DFT results

- BaSrZr2S6 [P-6m2], on the lattice of BaSrTi2S6: GGA-PBE density of states within about 0.2 eV of the Fermi level 0.186 states/eV per atom
- WHfS2Te2 [P-6m2]: LDA density of states within about 0.2 eV of the Fermi level 0.465 states/eV per atom
- AgPdAl₂ [Fm-3m], in the LiPdAl₂ lattice: revPBE density of states within about 0.2 eV of the Fermi level 0.198 states/eV per atom, mean Fermi velocity 12.86 10⁵ m/s
- MgZnCu [Imma], +1.2% uniaxial strain along [100]: r²SCAN density of states within about 0.2 eV of the Fermi level 0.218 states/eV per atom
- TaTiSi₄ [F222], P = 2.5 GPa: vdW-DF2 density of states within about 0.2 eV of the Fermi level 0.283 states/eV per atom
- TiWCN [R3m]: GGA-PBE density of states within about 0.2 eV of the Fermi level 0.340 states/eV per atom, mean Fermi velocity 6.203 10⁵ m/s
- V₆SiAs [Pm-3]: r²SCAN density of states within about 0.2 eV of the Fermi level 0.949 states/eV per atom
- FeCoMn₂ [Fm-3m], in the FeCoPd₂ lattice: GGA-PBEsol (remark: doubtful) density of states within about 0.2 eV of the Fermi level 1.032 states/eV per atom, mean Fermi velocity 2.325 10⁵ m/s, spin polarisation near the Fermi level 81.32 %
- Ti₂NbVSi₄ [Pmmm]: revTPSS density of states within about 0.2 eV of the Fermi level 0.547 states/eV per atom
- crednerite (CuMnO₂): GGA-PBEsol (remark: not the ground state; doubtful) density of states within about 0.2 eV of the Fermi level 0.108 states/eV per atom, spin polarisation near the Fermi level 38.79 %
- CoNi₂Si₆ [Immm], uniaxial strain ε = -2% along [010]: GGA-PBEsol density of states within about 0.2 eV of the Fermi level 0.149 states/eV per atom, energy relative to the unstrained cell 2.173 meV/atom, uniaxial stress, positive in tension -2.993 GPa
- GaInN₂ [R-3m], in the ScInN₂ lattice: GGA-PBEsol (remark: doubtful) density of states within about 0.2 eV of the Fermi level 0.051 states/eV per atom